{"formula": "YBaSe2F", "sg": "No. 123", "case": "(001)-plane biaxial strain: -1%", "xc": "DFT (PBEsol)", "lowest optical phonon at the zone centre (negative if imaginary) [cm⁻¹]": 39.88, "mean electronic relative permittivity": 5.871, "long-wavelength refractive index (mean over directions)": 2.423, "birefringence (extraordinary less ordinary index)": -0.396}
{"formula": "Zn2MgK2Se4", "sg": "No. 12", "xc": "r2SCAN meta-GGA", "volume [Å³ per atom]": 25}
{"formula": "InAsO4", "sg": "Cmmm", "xc": "HSE06 hybrid DFT", "remark": "doubtful: it includes the strain energy of another functional's geometry", "energy of formation [eV per atom]": -1.3, "measured": "InAsO4 (phase not stated): formation enthalpy -1.69 eV/atom (298 K)"}
{"formula": "Co2TaSi3", "sg": "P-4m2", "xc": "LDA (VWN)", "density of states within about 0.2 eV of the Fermi level [states/eV per atom]": 0.414}
{"formula": "SnIn2MgO6", "sg": "No. 164", "xc": "rVV10", "shear modulus (Hill average) [GPa]": 28.63, "Young's modulus (Hill average) [GPa]": 78.76, "elastic constant C11 [GPa]": 186.8, "elastic constant C12 [GPa]": 100.8, "elastic constant C13 [GPa]": 93.80, "elastic constant C33 [GPa]": 94.59}
{"formula": "Ru6TiTa", "sg": "No. 123", "xc": "DFT (PBEsol)", "lowest optical phonon at the zone centre (negative if imaginary) [cm⁻¹]": 110.0, "resistivity from phonons at 300 K (in the basal plane) [μΩ cm]": 20.93, "resistivity from phonons at 300 K (along c) [μΩ cm]": 23.71, "electron-phonon coupling constant λ": 1.086, "electrons' mean free path at 300 K [nm]": 2.943}
{"formula": "ordered Ta0.5Nb0.5Co3", "sg": "No. 225", "case": "(110)-plane biaxial strain: +3%, cell clamped out of plane", "xc": "HSE06 hybrid DFT", "density of states within about 0.2 eV of the Fermi level [states/eV per atom]": 0.387, "energy relative to the unstrained cell [meV/atom]": 39.49, "mean in-plane stress, positive in tension [GPa]": 17.02}
{"formula": "Sn3MgO4", "sg": "No. 25", "xc": "DFT-LDA", "energy of formation [eV per atom]": -1.6}